First-principles data

| Formula | Symmetry | System | Functional | Result |
|---|---|---|---|---|
| Nb2Ge3 | I4/mmm | on the lattice of W2Ge3 | PBEsol | electron-phonon resistivity at 300 K 40 μΩ cm |
| Cd6Te4SSe | Cm | - | optB88-vdW | calculated energy band gap 0.6 eV |